Q: What does r²SCAN give for triclinic LiSr5Ag5Mn(AsO4)6 [P1]?
A: The D_calc is 5.11 g/cm3, the decomposition energy (negative if stable) is 59 meV/atom and the E_coh is 4.52 eV/atom.

Task: estimate the GGA-PBEsol result for monoclinic Li4CaW3O12 (lithium calcium tungsten oxide) [P2/c].
Answer: modulus of rigidity 42 GPa and Young's modulus of elasticity 106 GPa

Q: What does r²SCAN give for a (02-1)-oriented triclinic GdGa18B5N24 surface [P1]?
A: The specific surface energy is 1.57 J m⁻².

Q: What does r²SCAN give for tetragonal Cs3SbO [P-4m2]?
A: The formation energy is -0.97 eV/atom.

Task: estimate the r²SCAN result for palmierite-type Sr3(PO4)2.
Answer: net spin moment 0.00 μB/atom

Q: What does r2SCAN+rVV10 give for orthorhombic CsAgI2 (cesium silver iodide) [Pcca]?
A: The bulk modulus K is 15 GPa.

Q: What does the study of doping limits (r2SCAN, against HSE06's band edges) give for TiSi17N24 [Pm]?
A: The p-type Fermi-level pinning energy above the valence-band maximum is -0.10 eV and the n-type doping limit below the conduction band minimum is -0.44 eV.

Task: estimate the r²SCAN result for cubic B2O3 [I-43d].
Answer: bulk modulus K 6 GPa
Experimentally, B2O3 (amorphous) has a bulk modulus of 12.1 GPa (293 K).

Task: estimate the r2SCAN+rVV10 result for orthorhombic Th2InTe (thorium indium telluride) [Cmcm].
Answer: formation energy -0.84 eV/atom

Task: estimate the r²SCAN result for cubic K3W4O12 (potassium tungsten oxide) [Im-3m].
Answer: D_calc 7.36 g/cm3, decomposition energy (negative if stable) 10 meV/atom, E_coh 5.95 eV/atom and total density of states (TDOS) at EF 0.18 per eV per atom

Q: What does r²SCAN give for hexagonal YZrMnAl3 intermetallic [P63mc]?
A: The mean E_vac for a set of vacancies is 2.10 eV.

Q: What does r²SCAN give for antiperovskite CoNi3N?
A: The volume per atom is 10.2 Å³/atom.